Simulation summary

According to PBEsol on HSE06 bands, negative charge carriers (e⁻) in ordered ZnSe0.25S0.75 (P-43m, No. 215) has a carrier drift mobility (300 K) of 450 cm²/(V s), a μw (300 K) of 38 cm²/(V s), a diffusion coefficient D at 300 K of 12 cm²/s, a carrier momentum relaxation time τm at T = 300 K of 52 fs, an acoustic-mode share of the electrical resistance to the nearest 5 per cent of 0.00 and a conductivity effective mass at 300 K of 0.20 m_e.